{"formula": "W(CO)6/MgO(100), clean surface", "case": "coverage 0.71 per nm², intact", "xc": "ωB97M-V//r²SCAN+rVV10", "remark": "not checked against measurements", "adsorption energy (negative if bound) [eV]": -0.50}
{"formula": "RuCl(CO)2* → Ru(CO)2* + Cl* on the Al-terminated RuAl(100) surface", "xc": "rev-vdW-DF2", "remark": "this method missed its lab check", "activation energy from the adsorbed reactant [eV]": 0.20}
{"formula": "amorphous In-Ga-Zn oxide (In:Ga:Zn = 5:1:6)", "case": "Zn atom (neighbours O at 1.96, 1.99 and 2.01 Å; H at 1.75 Å; nearest metal Zn at 3.23 Å; 1.75 Å from the defect) at an O vacancy holding one H (charge +1; as H on metal; the missing O was bonded to 1 In, 1 Ga and 2 Zn; nearest metals Zn at 1.9 Å, In at 2.0 Å, Ga at 2.9 Å, Zn at 3.5 Å and Zn at 3.6 Å)", "xc": "r²SCAN ΔSCF", "remark": "not checked against measurements; a learned potential made the glass; includes a lasting rearrangement of the glass; without the cell's charged background, about 0.2 eV higher per unit of positive charge", "zinc 2p core-level binding energy minus its mean value in the film without defects [eV]": 0.20}
{"formula": "the reaction Si2H6* → 2 SiH3* on Si-terminated MnP-type RhSi(011) (axes b < a < c)", "xc": "r²SCAN+rVV10//rev-vdW-DF2", "remark": "the same calculation in rev-vdW-DF2 missed its lab check; the barrier may be far too high, as the path may not begin at the reactant's lowest pose; only an estimate, as no saddle converged", "activation energy from the adsorbed reactant [eV]": 0.72, "transition-state energy referenced to the vapor-phase reactant [eV]": -0.33}
{"formula": "Rh(111) with 4.0 F per nm² on its terrace", "case": "etch step *RhF + *F → RhF2(g) (the Rh is an adatom, and takes F from the terrace), 0.99 nm² cell", "xc": "r²SCAN+rVV10", "remark": "r2SCAN+rVV10's magnetism here may be an artefact; the saddle may be that of another motion", "Rh-F separation at the saddle point (bond formed in the reaction) [Å]": 3.27, "Rh–F separation at the saddle point (shortest of 3 bonds broken in the reaction) [Å]": 1.94, "length of the longest of 3 scissile Rh-F bonds in the transition-state geometry [Å]": 3.05, "lower-bound estimate of the imaginary harmonic frequency at the transition state [cm-1]": 47}
{"formula": "4H-SiC", "case": "Si vacancy (V_Si), on the hexagonal site of Si, net spin 2 μB at charge 0 and 3 μB at charge -1, in a metastable form at charge 0", "xc": "r²SCAN + one-dimensional multiphonon theory with HSE06 coupling", "remark": "may be a broken-symmetry spin state; other routes probably dominate; such values missed their lab check badly, and real capture can be far faster", "direct nonradiative multiphonon hole capture cross section at T = 300 K, initial charge state -1 [cm²]": 1.4e-16}
{"formula": "amorphous SiO2 with 4.1 OH per nm²", "case": "W atom (in C8H18N2W; bonded to 2 N, and to 2 O of the surface) of the adsorbed product of the step O-H* + O-W(NtBu)2(NMe2)* → (O)2W(NtBu)2* + HNMe2 (earlier: W(NtBu)2(NMe2)2 binds at O-H and loses NMe2 as HNMe2), coverage 0.69 per nm²", "xc": "HSE06 ΔSCF on r²SCAN+rVV10 geometries", "remark": "its lab check passed, but had no case like this; one small patch, and a learned potential made the glass; the surface is metastable, as it has a lower form; its calibration, in a metal, may not carry over; the product may have lower forms; less sure for a transition metal in a compound", "BE(W 4f7/2) relative to E_vac of the surface prior to adsorption (single-line experimental calibration) [eV]": 40.05}
{"formula": "am-InGaZnO4", "case": "In atom (bonded to 4 O and 1 H; to 5 O without the defect; 1.90 Å from the defect) at interstitial H (charge -1; as H on metal; nearest metals In at 1.8 Å, In at 1.9 Å, Ga at 3.1 Å, Ga at 3.2 Å and Zn at 3.4 Å)", "xc": "HSE06 on r²SCAN geometries", "remark": "such values missed their lab check, which had only other elements; a learned potential made the glass; usually not the lowest form at this charge; includes a lasting rearrangement of the glass", "¹¹⁵In quadrupolar coupling constant C_Q [MHz]": 217}
{"formula": "gas-phase reaction AlCl3(PMe3) → AlCl3 + PMe3", "xc": "ωB97M-V//PBE0-D3(BJ)", "remark": "this method missed its lab check", "bond dissociation enthalpy, ΔH_298 [kJ/mol]": 147.6, "free energy change ΔG for the reaction at 298 K, 1 bar [kJ/mol]": 101, "free energy change ΔG for the reaction at 500 K, 1 bar [kJ/mol]": 66, "free energy change ΔG for the reaction at 700 K, 1 bar [kJ/mol]": 32}
{"formula": "ferroelectric Pca2_1 Hf0.5Zr0.5O2(001) film sandwiched between Ti-terminated TiN(111) electrodes under short-circuit conditions", "case": "6 cation planes thick, ordered alloy, rock-salt TiN strained to fit the film, abrupt single-domain model, polarization counted from cubic fluorite", "xc": "r²SCAN+rVV10", "remark": "not checked against measurements; the film is so thin that its interfaces distort its middle; the film became distorted at an interface", "internal electric field along the film normal (positive along the polarization) [MV/cm]": -2.9}
{"formula": "amorphous Al2O3 with 7.2 OH groups/nm²", "case": "Cl atom (no bond to the surface; accepting 4 H bonds from O) of reacted SiMe2Cl2 (split into C2H6ClSi (on O) and Cl (with no bond to the surface)), coverage 0.90 per nm²", "xc": "r²SCAN ΔSCF on r²SCAN+rVV10 geometries", "remark": "not checked against measurements; one small patch, and a learned potential made the glass; the surface is metastable, as it has a lower form; other products may be lower", "core-level Cl 2p3/2 binding-energy shift (relative to Cl bonded to Si in gaseous SiMe2Cl2) [eV]": -2.78, "initial-state part of the Cl 2p3/2 shift (relative to Cl bonded to Si in gaseous SiMe2Cl2) [eV]": -1.55, "final-state (screening) part of the Cl 2p3/2 shift (relative to Cl bonded to Si in gaseous SiMe2Cl2) [eV]": -1.23}
{"formula": "isolated neutral P–Mn atom pair", "case": "lowest electronic state found, relative to the separate atoms", "xc": "scalar-relativistic LDA", "remark": "not checked against measurements", "potential energy of interaction with the atoms 0.5 Å apart [eV]": 765.1, "potential energy of interaction with the atoms 0.6 Å apart [eV]": 445.7, "potential energy of interaction with the atoms 0.7 Å apart [eV]": 271.7, "potential energy of interaction with the atoms 0.8 Å apart [eV]": 161.1, "potential energy of interaction with the atoms 0.9 Å apart [eV]": 94.07, "potential energy of interaction with the atoms 1 Å apart [eV]": 55.99}
{"formula": "m-HfO2", "case": "Hf-site Rh (Rh_Hf), net spin 3 μB at charge +2 and 2 μB at charge +1", "xc": "HSE06", "remark": "the same atoms are lower as another defect; the spin is unsure; from an extrapolated curve; such values missed their lab check", "relaxation energy in charge state +2, from the equilibrium geometry of charge state +1 [eV]": 0.94, "S (q = +2, from the q = +1 geometry)": 29}
{"formula": "bond cleavage in gaseous WF3(NH2)⁻ yielding WF2(NH2)⁻ and a neutral F atom", "xc": "ωB97M-V//ωB97X-D3(BJ)", "remark": "not checked against measurements", "dissociation energy (T = 0 K) [eV]": 5.92}
{"formula": "non-crystalline In–Ga–Zn oxide with [In]:[Ga]:[Zn] = 1:1:2", "case": "O vacancy (charge +1; the missing O was bonded to 1 In, 1 Ga and 2 Zn; nearest metals In at 1.8 Å, Zn at 2.4 Å, Zn at 2.4 Å, Ga at 2.7 Å and Zn at 3.4 Å)", "xc": "HSE06", "remark": "not checked against measurements; a learned potential made the glass", "energy with respect to the mean of the two adjacent charge states (positive means this state is never stable) [eV]": 0.92}
{"formula": "scandium-doped AlN, hexagonal BN-like polymorph with planarity enforced, 25% cation-site doping", "case": "clamped to the wurtzite phase's (0001) plane at -2% biaxial strain, one quasi-random Al36Sc12N48 cell", "xc": "HSE06 on r²SCAN+rVV10 geometries", "remark": "this method missed its lab check", "computed band gap (counting any defect levels) [eV]": 2.9}